Mn substituting for Si at the (131) twin boundary in C54 TiSi2, 2.74 solute atoms per nm², with a the shortest axis and c the longest
functional: r2SCAN meta-GGA
minimum Mn-Si distance: 2.53 angstrom
minimum Mn-Ti distance: 2.78 angstrom
Bader charge of the Mn solute: 0.36 e
segregation-induced normal expansion of the grain boundary, relative to the undecorated boundary: 0.09 angstrom
μ(Mn solute): 3.28 μ_B